Simulation summary

Crystal & Space group & Case & Functional & Remark & Result & lab value \\
\hline
UCo₄B(10-11) surface & P6/mmm, hexagonal & - & r²SCAN & - & surface energy 2.38 J/m² & - \\
Hf₂NbMn₈Al(0001) surface & P3m1, trigonal & - & r²SCAN & - & surface energy 2.52 J/m² & - \\
CaLaGa₃O₇(131) surface & Cmm2, orthorhombic & - & r²SCAN & - & surface energy 1.16 J/m² & - \\
Fe5Pt6Ge & Immm & neutral Fe vacancy, Fe-rich & r²SCAN & - & formation energy 0.76 eV & - \\
AgBO2 & Cc & neutral O vacancy & r²SCAN & - & change of the net moment by a vacancy 0.00 μB & - \\
PbO (lead(II) oxide) & P4/nmm, tetragonal & - & r²SCAN & - & density 8.74 g/cm³; energy above competing phases -196 meV/atom; cohesive energy 4.08 eV/atom & density 9.3 g/cm³ (litharge (tetragonal)), cohesive energy 3.4214 eV per atom (red, 0 K) \\
Pb₃₁SnSe₃₂ & Pm-3m, cubic & - & HSE & - & theoretical band gap 0.57 eV & - \\
LiGdS₂(10-17) surface & R-3m, rhombohedral & - & r²SCAN & - & surface energy 0.49 J/m² & - \\
Cu₁₆In₇Al₈AsSe₁₆S₁₆ & P1, triclinic & - & r²SCANh & - & theoretical band gap 1.71 eV & - \\
Ag₄Ir₃W(SO₄)₈ & P-1, triclinic & - & r²SCANh & the magnetic order is undecided & magnetic moment 0.06 μB per atom & - \\
InTi₃N₂ & P6₃/mmc, hexagonal & neutral vacant indium site (Va_In) & r²SCAN & - & change of the net moment by a vacancy 0.00 μB & - \\
K2SnBi & Pbcm & - & r²SCAN+rVV10 & - & density 4.63 g/cm³; energy above competing phases -26 meV/atom; cohesive energy 2.42 eV/atom; states at Fermi level 0.17 per eV per atom & - \\